First-principles data

transition-state theory on r²SCAN+rVV10 gives the reaction Si-H* + AlMe2Cl → Si-AlMeCl* + CH4 (ligand exchange on a hydrogen-ended surface) on hydrogen-passivated Si(100)-2×1 surface with one H bonded to each dimer Si atom (slab area 1.18 nm² per cell) (remark: not checked against measurements) a log10 of the reaction rate per free site (s⁻¹) from the gas phase at 1 Torr and 100 °C of -7.2, a log10 of the reaction rate per free site (s⁻¹) from the gas phase at 1 Torr and 200 °C of -5.6, a log10 of the reaction rate per free site (s⁻¹) from the gas phase at 1 Torr and 300 °C of -4.5, a log10 of the reaction rate per free site (s⁻¹) from the gas phase at 1 Torr and 400 °C of -3.8, a lg(k/s⁻¹) for passage over the barrier from the adsorbed state at 100 °C of -2.7 and a lg(k/s⁻¹) for passage over the barrier from the adsorbed state at 200 °C of 0.4.